When BaCuGe2Sn (I4mm) is calculated with DFT-r2SCAN, the E_f is -0.4 eV atom⁻¹. We ran WC on ordered Ge0.5Si0.5O2 (P2_1/c) (remark: doubtful: it includes the strain energy of another functional's geometry) and found that its E_f is -2.2 eV atom⁻¹. We ran PET-OMAD-S (machine-learned potential) on Mg3Y2Hf (P4/mmm) and found that its E_f is 0.0 eV atom⁻¹. When strontium superoxide (SrO4) (P2/m) is calculated with DFT (LDA), the E_f is -1.3 eV atom⁻¹. We ran DFT-r2SCAN on AgCa2GaTe4 (I-42m) and found that its E_f is -0.9 eV atom⁻¹. We ran DFT-HSE06 on Li2SnGeSe2S2 (Fmm2) and found that its E_f is -0.8 eV atom⁻¹. We ran DFT-HSE06 on Si4TaTi3 (Pmm2) (remark: doubtful: it includes the strain energy of another functional's geometry) and found that its E_f is -0.5 eV atom⁻¹. When HfS6Zr2 (C2/m) is calculated with AM05 (remark: doubtful: it includes the strain energy of another functional's geometry), the E_f is -1.4 eV atom⁻¹. We ran DFT (LDA) on Au2CaGaGe (I4mm) and found that its E_f is -0.5 eV atom⁻¹. When AsCaSY (R3m) is calculated with RPA@r2SCAN, the E_f is -2.0 eV atom⁻¹. We ran DFT-r2SCAN on Na2SrGeI6 (R3) and found that its E_f is -1.4 eV atom⁻¹. When Cs3I5In2 (C2/m) is calculated with BLYP (remark: doubtful: it includes the strain energy of another functional's geometry), the E_f is -1.3 eV atom⁻¹.